crystal  space group  case  method  remark  result
reaction NiCp(NO)* → Ni(NO)* + (Cp)* on Si-terminated NiSi2(111) precovered with 5.2 CH3 per nm²  -  1.15 nm² cell  harmonic transition-state theory on RPBE//rev-vdW-DF2  may be too fast, as any rise to the separated fragments isn't counted; the reactant is unbound in this method, so this means little  log10 k_fwd (s⁻¹) at 200 °C 0.3; log10 k_fwd (s⁻¹) at 300 °C 2.6; log10 k_fwd (s⁻¹) at 400 °C 4.2
α-cristobalite SiO2(101) surface with 4.9 single silanol groups/nm²  -  reaction O-BMe2* + NH3 → O-BMe(NH2)* + CH4 (co-reactant's ligand exchange; following O-H* + BMe3 → O-BMe2* + CH4; the grafted B is bonded to one O of the surface), 1.63 nm² cell  HSE06-D3(BJ)//r2SCAN+rVV10  -  calculated energy gap of the unreacted thin slab including surface states 6.81 eV; highest occupied level of the slab relative to the vacuum level before the reaction -8.09 eV; position of the initial slab's lowest empty electronic state relative to E_vac -1.28 eV; calculated electronic gap of the thin slab model with its surface states in the TS structure 6.15 eV; calculated E_LUMO − E_HOMO of the thin slab after the step (surface states counted, any volatile product removed) 6.72 eV; vacuum-referenced highest occupied level of the reacted slab once any volatile product has desorbed -7.90 eV
HfO2(-111) (monoclinic, hydroxylated, terminal OH 2.3/nm², bridging OH 2.3/nm²)  -  band of the O-H stretch of hydrogen-bonded OH bonded to three Hf (one mode per cell) at the reacting site after the step O-H* + O-MoO2Cl* → (O)2MoO2* + HCl (earlier: MoO2Cl2 binds at O-H and loses Cl as HCl), 1.3 nm² cell  DFT-PBEsol  not checked against measurements; other bonds also changed, which the equation doesn't show; the product may have lower forms  surface-normal component of the infrared intensity per cell 52 km/mol
bare Rh(111)  -  ordered monolayer of the phosphonic acid C11H25O4P (R-PO(OH)2 → RPO3H* + ½ H2, R = 11-hydroxyundecyl), 4.02 molecules per nm², 1 per cell  BEEF-vdW on rev-vdW-DF2 geometries  not checked against measurements  energy of reaction per attached molecule starting from the unfunctionalised substrate and the gas (negative if downhill) -1.72 eV; work function of the bare surface 5.37 eV
single adsorbed Al atom on Al(111) surface-alloyed with Mn to 25% of the top layer  -  -  transition-state theory on PBEsol  not checked against measurements; the adatom is metastable, as it's lower once it enters or rearranges the surface; the adatom is partly embedded, or the surface buckles under it; the added element's arrangement is assumed; the prefactor is assumed, and may be tenfold off  adatom-surface atom exchange rate per path at 25 °C 2.5e+11 s⁻¹; adatom-surface atom exchange rate per path at 100 °C 5.3e+11 s⁻¹
P6_3mc InN with a substitutional Se_N concentration of 4.5×10²⁰ cm⁻³ (1.39% of N sites)  -  periodic array of neutral dopants, at the undoped r2SCAN lattice, no spin-orbit coupling  TASK on r2SCAN geometries  the same calculation in HSE06 missed its lab check  Burstein–Moss shift of the undoped host at the same electron concentration in the rigid-band approximation 1.279 eV; optical mass m_opt of the unperturbed host bands filled to the same electron concentration 0.308 m_e; unscreened intraband plasma energy ħω_p of the dopant-free host with the Fermi level rigidly shifted to the same electron density 1.41 eV
InGaZnO4 (amorphous, surface OH: 6.9 nm⁻²)  -  band of the In-O stretch of O bonded to Al, Ga and In (mixed with the bend of OH bonded to Al and In; one mode per cell) at the reacting site before the step O-H* + O-AlMe2* → (O)2AlMe* + CH4 (earlier: AlMe3 monomer binds at O-H and loses Me as CH4), 1.2 nm² cell  rev-vdW-DF2  not checked against measurements; one small patch, and a learned potential made the glass; less sure, as it couples to atoms that were held  surface-normal component of the infrared intensity per cell 0.4 km/mol
cubic BAs  F-43m  point defect Cr_B, net spin 2 μB at charge +1 and 3 μB at charge 0  DFT-r2SCAN  may be a broken-symmetry spin state; the carrier changes its orbital on the way; from an extrapolated curve; such barriers missed their lab check, and real ones can be far lower  classical thermal barrier for electron capture from the 1D configuration-coordinate model, starting charge state +1 1.40 eV; classical hole capture barrier at charge 0 from the configuration coordinate diagram 0.02 eV
H-passivated Si(111) (one H per top-layer Si) after substitution of Br for H at 2.6 nm⁻²  -  recoil ejection of SiBr from the surface, kick along the outward normal to the group SiBr as a whole, which has 3 Si-Si bonds to the surface and whose Si lies 2.25 Å below the highest atom, 1.15 nm² cell at 0 K  r2SCAN+rVV10 on r2SCAN geometries  the same calculation in r2SCAN missed its lab check on differences between elements' cohesive energies  frozen-geometry removal energy E_rem of neutral SiBr 6.56 eV
an O vacancy in amorphous In-Ga-Zn oxide (In:Ga:Zn = 2:3:1)  -  174-atom sample no. 4  DD-PBE0 + transition-state theory with r2SCAN prefactors  a learned potential made the glass; not checked against measurements; corrected for the glass's own relaxation  Ea(D) of the defect (q = +2, 100–400 °C) 1.28 eV; log₁₀(D₀ / cm² s⁻¹) for charge state +2, 100–400 °C -0.7
parallel bilayer of GaSe-type AlSe on GaSe sliding from AbbA BccB to AbbA CaaC stacking  -  sites lettered from the bottom, anions in capitals, strained to a common lattice  optB86b-vdW  not checked against measurements; sensitive to the choice of valence shells  interlayer binding energy (in AbbA CaaC stacking) 18.75 meV/Å²; sliding barrier (out of AbbA CaaC stacking) 14.16 meV per unit cell; sliding barrier per area (out of AbbA CaaC stacking) 1.156 meV/Å²; sliding barrier (out of AbbA BccB stacking) 13.67 meV per unit cell; peak interlayer shear stress (out of AbbA CaaC stacking) 267 MPa
a-In-Ga-O (cation ratio In:Ga = 1:1)  -  O atom (bonded to 2 In and 2 Ga at 1.86 to 2.60 Å), defect-free, quenched sample 5  LAK on r2SCAN geometries  such values missed their lab check; a learned potential made the glass  ¹⁷O quadrupolar coupling constant C_Q -3.34 MHz
the gas-phase ion-pair formation e⁻ + Sn(OH)(Me-amd) → Sn(OH)⁺ + Me-amd⁻ + e⁻  -  Me-amd: N,N'-dimethylacetamidinato  CCSD(T)//ωB97X-D3(BJ)  not checked against measurements  0 K thermochemical threshold energy 8.55 eV
uncovered (111) face of CoSi2 with a terminal silicon–cobalt–silicon trilayer  -  F atom (bonded to Mo; 3.0 Å above the adsorbate-free surface's top heavy atom) of intact adsorbed MoF6, coverage 0.91 per nm²  PBEsol ΔSCF on r2SCAN+rVV10 geometries  not checked against measurements; partly dissociated, with a bond stretched by over 18%; at best metastable, as a reacted form is lower  F 1s BE shift (after adding the work function of the surface without adsorbates, reference: F attached to Mo in MoF6 vapor) -4.00 eV
bare TiC(100)  -  ordered monolayer of the phosphonic acid C8H19O3P (R-PO(OH)2 → RPO3H* + ½ H2, R = octyl), 3.06 molecules per nm², 2 per cell  rev-vdW-DF2  -  no. of gauche bonds in tails 0 per cell; average number of bonds to the surface 2 per molecule; average O–Ti bond length (molecule–surface) 2.04 Å
amorphous 1:4:1 indium-gallium-zinc oxide  -  O atom (bonded to 1 In and 2 Ga; 3.64 Å from the defect) at interstitial H (charge +1; as a hydroxyl; nearest metals Ga at 2.2 Å, Zn at 2.4 Å, Ga at 2.7 Å, In at 2.8 Å and In at 2.9 Å)  DFT-r2SCAN  not checked against measurements; a learned potential made the glass; without the cell's charged background, about 0.2 eV higher per unit of positive charge; with the core hole its sign may differ  O 1s XPS binding energy shift (initial-state approximation) referenced to the mean of all O sites in the defect-free film -0.46 eV; change in the atom's initial-state O 1s binding energy on introducing the defect 0.09 eV